First-principles data

zinc blende ZnO with Be on 33.3% of the cation sites, stress-free, one quasi-random Zn32Be16O48 cell
functional: r2SCAN+rVV10
CN_eff(Zn): 4.0
mean bond length of zinc atoms: 1.953 Å
CN_eff(Be): 4.0
mean bond length of beryllium atoms: 1.684 Å
CN_eff(O): 3.4
mean bond length of oxygen atoms: 1.811 Å

amorphous Si3N4 surface with 4.3 NH2 nm⁻² and 4.3 NH nm⁻², bis(ethylbenzene)molybdenum adsorbed on a full inhibitor layer of acetylacetone (enol) (bound by Hacac + NH2* → C5H7O2* + NH3; 3.4 per nm²), 1.16 nm² cell
functional: transition-state theory on optB88-vdW//r2SCAN+rVV10
remark: not checked against measurements; one patch of a glass that a learned potential made; the slab has a lower form; with estimated vibrations
Arrhenius activation energy E_a,des for desorption of the intact molecule, T = 250 °C: 1.00 eV
log10 of the first-order rate constant for molecular desorption in s⁻¹ at 150 °C: 6.5
log10 of the first-order rate constant for molecular desorption in s⁻¹ at 250 °C: 8.8
log10 of the first-order rate constant for molecular desorption in s⁻¹ at 350 °C: 10.4

hydroxylated (101) face of α-cristobalite (SiO2) bearing 4.9 Q³ silanols per nm², etch step (*O)2HfF2 + HF(g) + H2O(g) → (*O)HfF3 + *OH + H2O(g) (HF breaking the Hf-O back bond, with H2O as the proton's relay; once the site has reacted with 1 HF; Hf in place of the reacting Si atom; the site also has a dative bond to *OH), 1.63 nm² cell
functional: RPBE//r2SCAN+rVV10
remark: not checked against measurements
combined adsorption energy E_ads of both molecules in the pre-reaction complex (negative if favourable): -0.67 eV
net energy change from isolated reactants to isolated products: -0.14 eV
reaction energy from separated reactants to adsorbed products: -0.36 eV
energy required to desorb the volatile reaction product: 0.22 eV

Mo [Im-3m], P on Mo's site at the 1/2⟨111⟩ edge dislocation, Burgers vector 1/2⟨111⟩, line along ⟨112⟩, glide plane (110), one defect per 7.7 Å of line
functional: PBEsol
P nearest-neighbour distance at the dislocation core: 2.38 Å
q_Löwdin(P) at the dislocation core: -0.11 e
distance r from the core center, most stable site: 0.7 Å
excess Voronoi volume of its most stable site in the clean dislocation core: -3.3 %

Al2O3 [R-3c], corundum-type structure, in tension along [10-11], other stresses relaxed
functional: PBEsol
remark: not checked against measurements
nominal tensile strain at the stress maximum: 15 %

HfO2 [Pca21], hafnium vacancy (V_Hf), charge -1, spin 1/2, about C1 symmetry, nucleus: Hf with 7 O at 2.02 to 2.40 Å, 2.4 Å from the atom with the most spin
functional: DD-PBE0 on HSE06 geometries
remark: the state is in doubt; the electron may be partly the host's own
Voronoi atomic spin population ρ: 0.001 electrons

thermal ALD of TiSi2 on Si-terminated C54-TiSi2(111) using a TiI4/SiCl4/H2 pulse sequence, doses: 10 Pa for 2 s then 100 Pa for 10 s then 100 Pa for 10 s, with 5 s purges
functional: a mean-field microkinetic model on rev-vdW-DF2 (worse than guessing on published processes)
remark: this model missed its lab check; saturation is unsure, as dense layers rebuild the surface; no growth of TiSi2; that may be false, as this functional puts deposition too far uphill; not yet steady
net Si atom uptake per ALD cycle at 200 °C: 0.011 atoms/nm²
net Ti atom uptake per ALD cycle at 200 °C: 0.00 atoms/nm²

one Cu atom on free-standing graphene with a four-atom hole (one C and its three neighbours) whose 6 rim atoms each carry one H
functional: RPBE on r2SCAN+rVV10 geometries
remark: not checked against measurements
out-of-plane migration barrier through the layer from the landing site: 0.97 eV

one W atom on free-standing monolayer 1H-WSe2 with a vacancy of one W and three of its Se neighbours (cut from the upper face), where it lands from above
functional: r2SCAN+rVV10
Bader charge of W: 0.83 e
Hirshfeld magnetic moment of W: 0.00 μB
net spin magnetization: 0 μB
closest W–Se distance: 2.49 Å
shortest W-W distance: 2.64 Å

C [Fd-3m], Cr on C's site, neutral, 2 unpaired electrons, 1e20 defects/cm³
functional: PBEsol (partly with r2SCAN force constants) + T-matrix and Boltzmann transport
remark: the same calculation in r2SCAN missed its lab check; leaves out scattering by the defect's spin or reorientation; from a small supercell, whose images affect the defect strongly
κ_ph at 300 K for a 20 nm phonon-boundary scattering length: 63.2 W/(m·K)
κ_ph at 300 K for a 100 nm phonon-boundary scattering length: 166 W/(m·K)
κ_ph at 300 K for a 1000 nm phonon-boundary scattering length: 311 W/(m·K)

V_OH defect (one H inside an O vacancy) in a-In-Ga-Zn-O with In:Ga:Zn = 1:1:4, charge +1, with H bonded to Zn at 1.86 Å, Zn at 1.90 Å, In at 1.90 Å, and 2.46 Å from the nearest O
functional: r2SCAN
remark: a learned potential made the glass; this method's wavenumbers just missed their lab check
frequency of the highest harmonic H mode: 1420 cm⁻¹
Bader charge of H: -0.47 e

substitutional Zn on the Mo site in freestanding 2H-MoS2 monolayer
functional: rev-vdW-DF2
remark: a lower bound, as the guest's own compounds aren't counted; not checked against measurements
formation energy of the neutral defect (Mo-rich, Zn from hcp Zn): 5.44 eV
formation energy of the neutral defect (S-rich, Zn from hcp Zn): 2.77 eV

surface-bound Pt(CH2) on PtSi (011) in the b < a < c axis setting, Si-terminated
functional: r2SCAN+rVV10//rev-vdW-DF2
remark: the same calculation in rev-vdW-DF2 missed its lab check
formation energy w.r.t. Pt(s) + CH4(g) + H2(g): 1.16 eV

calcium-doped HfO2, antipolar orthorhombic phase (Pbca), 3.12% of cation sites doped, 1.56% of oxygen sites vacant as compensation, clamped to the polar phase's (111) plane at +2% biaxial strain, in its own lowest orientation, one quasi-random Hf31CaO63 cell
functional: r2SCAN
remark: not checked against measurements
shortest lattice parameter of the pseudocubic cell: 5.071 Å
middle pseudocubic lattice parameter: 5.116 Å
long-axis lattice parameter of the pseudocubic cell: 5.288 Å

bare Pt(111), reaction BuPO3H2 → O2P(OH)Bu* + H* (by O-H scission; BuPO3H2 = butylphosphonic acid), 1.07 nm² cell
functional: rev-vdW-DF2//r2SCAN+rVV10
remark: r2SCAN+rVV10 missed its lab check on barriers; its electronic state is in doubt
barrier height measured from the adsorbed state: 0.68 eV
ΔE‡ relative to the separated reactants: -0.59 eV

Si0.5Ge0.5(100)-(2×1) with H-capped dimers (one H per dimer atom) and adsorbed SiHCl3, coverage 0.82 per nm², intact
functional: HSE06-D3//r2SCAN+rVV10
remark: not checked against measurements; one random arrangement of the alloy
adsorption energy E_ads (negative = exothermic): -0.48 eV